First-principles data

[DFT (LDA)] Au2Ag3 (space group R-3m): bulk modulus = 158 GPa
[DFT (LDA)] AgIn4 (space group I4/mmm), neutral C interstitial defect (C_i), 25-atom simulation cell, Ag-rich chemical potentials (remark: doubtful: it includes the strain energy of another functional's geometry): defect formation energy = 3.1 eV